Calculated properties

PtRhTe4 in C2/m was studied in PBE+D3(BJ), where its mean nearest-neighbour (NN) distance of rhodium for a coordination number of 6 equals 2.649 Å and its mean nearest-neighbour (NN) distance of platinum for a coordination number of 6 equals 2.694 Å.